Simulation summary

Compound & Symmetry & Method & Remark & Net magnetic moment [μB/atom] \\
\hline
HfZrO2Se2 & P21, no. 4 & r2SCAN & - & 0.00 \\
MgCuIn & P63/mmc, no. 194 & PBEsol & - & 0.00 \\
RbH2Br2Cl & Imm2, no. 44 & r²SCAN+rVV10 & - & 0.00 \\
PbTiSe2 & R-3m & r2SCAN & the magnetic order is undecided & 0.00 \\